| formula | method | remark | energy required to break the bond at T = 0 K [eV] |
|---|---|---|---|
| cleavage of the ZnI–Cl bond in gas-phase ZnClI | PBE0-D3(BJ)//ωB97X-D3(BJ) | not checked against measurements | 4.24 |